Simulation summary

| crystal | space group | system | observed | functional | remark | result |
|---|---|---|---|---|---|---|
| RbSnSe2F | P2_1/m | - | - | PBE0 | - | calculated electronic band gap 2.52 eV |
| Nb2VMn3 | P4/mmm | +1% (110) biaxial strain | - | HSE06 | without LO-TO splitting | highest phonon wavenumber at q = 0 (without LO–TO splitting) 356 1/cm |
| Nb2Cr3Mo | R-3m | -1% (0001) biaxial strain | - | HSE06 | - | V/N 14.3 Å^3/atom |
| ZrRh2Zn | Fm-3m | - | - | PBEsol | - | λ 0.132; electronic mean free path at T = 300 K 21.53 nm |
| BaCaS2O8 | R-3 | - | - | MACE-MPA-0 (machine-learned potential) | - | arithmetic mean of the Voigt and Reuss shear moduli 23.54 GPa; VRH-averaged elastic modulus E 59.78 GPa; elastic stiffness c11 77.47 GPa; elastic stiffness c12 30.04 GPa; elastic stiffness c13 30.99 GPa; elastic stiffness c33 55.16 GPa |
| SrRhGa | P4/nmm | - | - | PBEsol+SOC | - | density of states N(E) averaged over approximately EF ± 0.2 eV 0.314 states/eV per atom |
| Na2MgSiSe4 | I-42m | - | - | HSE06 | - | calculated direct gap Eg,dir 3.308 eV |
| Rb4NaH5 | R-3m | - | - | HSE06 | - | formation enthalpy -0.15 eV/atom |
| Ag2Cu2TiSe4 | I-42m | - | - | MS-PBEl | - | orientationally averaged effective hole mass (harmonic average) 0.861 m0 |
| La2Co2GeSi | P4mm | - | - | PBEsol+DMFT | - | largest paramagnetic-state d-shell local moment at long times 0.399 μB; largest instantaneous d-shell magnetic moment 1.456 μB; quasiparticle mass renormalization 1.707 |
| Ca3CoC4 | C2/m | (100)-plane biaxial strain: +1%, cell clamped out of plane | - | HSE06 | - | calculated electronic band gap 0.00 eV |
| Ga3NPBi | P1 | - | - | PET-OMat-S (machine-learned potential) | - | V/N 20.4 Å^3/atom |
| La2CuAu | R-3m | at the lattice parameters of La2PtAu | - | HSE06 | - | calculated electronic band gap 0.00 eV |
| rock-salt TlI | - | at the lattice parameters of TlAt | unstrained TlI (Cmcm): band gap 2.8 eV | HSE06 | - | calculated electronic band gap 2.95 eV |
| BaPb3Se4 | Cmmm | - | - | BEEF-vdW | - | formation enthalpy -0.98 eV/atom |
| LiLu2RuO6 | P2_1/c | - | - | BLYP | - | magnetization M 0.30 μB/atom |
| Cd4SnSSe4 | R3m | - | - | rVV10 | - | density of states N(E) averaged over approximately EF ± 0.2 eV 0.119 states/eV per atom |
| CsIF6 | R-3 | -1% (10-10) biaxial strain | - | HISS | - | calculated electronic band gap 5.79 eV |
| Sr2Ca3Bi2O2 | P-4m2 | - | - | mBEEF | - | CBM effective mass 0.20 m0 |
| Ag5Al | P4/mmm | -1.5% [100] uniaxial strain | - | EAM (force field) | - | E(ε) − E(0) 1.150 meV atom⁻¹; longitudinal stress in uniaxial tension (+) or compression (−) -1.511 GPa |
| NbAg2 | P6/mmm | at 12 GPa | - | r2SCAN | without LO-TO splitting | highest phonon wavenumber at q = 0 (without LO–TO splitting) 223 1/cm |
| YSI | R-3m | - | - | rev-vdW-DF2 | - | formation enthalpy -2.06 eV/atom |
| Ba2H3Br | P-3m1 | [11-20]–[1-100] shear strain: +1.5% | - | GW (G0W0 from PBE) | - | calculated direct gap Eg,dir 3.841 eV |
| Ca2OS | R-3m | - | - | MGGAC | - | CBM effective mass 0.50 m0 |
| PbCuAgGeS3Se | P1 | - | - | DD-r2SCANH | - | calculated direct gap Eg,dir 2.247 eV |
| Sr5MgS6 | C2/m | -2.4% [010] uniaxial strain | - | r2SCAN | - | lowest optical phonon frequency at Γ (imaginary shown as negative) 91.45 1/cm |
| Mn2FeIn | F-43m | - | - | HSE06 | not the ground state | lowest optical phonon frequency at Γ (imaginary shown as negative) 129.1 1/cm |
| Mg2Hg3Se3Te2 | R3m | -3% (0001) biaxial strain | - | B3PW91 | - | calculated electronic band gap 0.33 eV |
| ZrCuGe2 | P4/nmm | - | - | HSE12s | - | lowest optical phonon frequency at Γ (imaginary shown as negative) 97.97 1/cm |
| HfNb2 | Cmmm | at the lattice parameters of TaNb2 | - | HSE06 | - | calculated electronic band gap 0.00 eV |
| AgGaSeTe | Cc | at 3 GPa | - | HSE06 | - | calculated direct gap Eg,dir 1.416 eV |
| Zr2TaSiC4 | P3m1 | - | - | PBEsol | without LO-TO splitting | highest phonon wavenumber at q = 0 (without LO–TO splitting) 753 1/cm |